Calculated properties

With DFT (PBE), we obtain for the (11-20) surface plane of CuInTe2 [P3m1] (t_film = 4.4 Å) an ionization potential (IP) of 4.91 eV. With DFT (PBEsol), we obtain for the (111) surface of Mg2Si [Fm-3m] (11.0 Å film) an average distance from each atom to its closest neighbor of 2.701 Å, a film thickness t from the outermost nuclear positions of 8.757 Å and a shortest interatomic distance of 2.667 Å. Calculations on Li4Sc2BiSbS8 [P-1] with vdW-DF yield an atomic volume of 20.7 Å³ per atom. With r2SCAN meta-GGA, we obtain for a neutral Fe_Co center in CoFe [P2_1/m] (32-site supercell, μ_Fe at the Fe-rich limit) a formation energy of -0.33 eV. With LAK, we obtain for Al2B2AsP2Sb [P1] a mean density of states in a window of roughly ±0.4 eV centred on E_F of 0.131 states/eV per atom. Calculations on the (100) surface of Ag2Ti2SiGe [Pmn21] (5.7 Å film) with DFT (PBEsol) yield a mean density of states in a window of roughly ±0.2 eV centred on E_F of 0.900 states/eV per atom. With PET-MAD-S 1.6+D3(BJ) (machine-learned potential), we obtain for MgZn3I8 [P-3m1] a Hill shear modulus of 11.21 GPa, an isotropic Young's modulus in the Voigt–Reuss–Hill (VRH) scheme of 28.36 GPa, an elastic constant C11 of 55.41 GPa, an elastic constant C12 of 21.38 GPa, an elastic constant C13 of 5.86 GPa and an elastic constant C33 of 24.77 GPa. Calculations on a neutral Vac_Cd center in CdZn3O4 [P3m1] (32-atom supercell, referenced to the pure elements) with PBE+D3(BJ) (remark: doubtful: it includes the strain energy of another functional's geometry) yield a formation energy of 4.63 eV. With DFT-LDA, we obtain for a sheet of Sn3S2Se4 [Cm] (2 layers) (remark: doubtful) an ionization potential (IP) of 6.31 eV. With DFT (PBE), we obtain for a neutral Vac_Si center (site 1 of 4) in HfTiSi4 [Amm2] (30-atom supercell) an average outward displacement of the defect's nearest neighbors of -0.043 Å and a maximum displacement of a host atom from its unrelaxed position of 0.264 Å. Calculations on In3As2Sb [I-4m2] with PBE0 yield a calculated widest gap in the density of states around E_F of 1.014 eV and a calculated occupied-unoccupied gap of 1.014 eV. With r2SCAN meta-GGA, we obtain for the (110) surface of zinc-blende SiGe [F-43m] (21.8 Å film, hydrogen-capped) an ionization potential (IP) of 4.51 eV.